Simulation summary

rhombohedral cobalt gold silicide (Co<sub>2</sub>AuSi<sub>4</sub>) (R-3m), As incorporated on the Si sublattice (10-fold site), 1 in 16
functional: DFT (r2SCAN)
unit-cell edge length a: 3.691 Å
unit-cell parameter c: 24.70 Å
⟨d⟩ from the doped site to its 10 NNs: 2.542 Å
lattice volume change on a per-atom basis: 0.754 %